Formula; Space group; Case; Functional; V/N [Å³ per atom]
V2Ir3Zn; P4/mmm; at 3 GPa; PET-MAD-S 1.6 (machine-learned potential); 14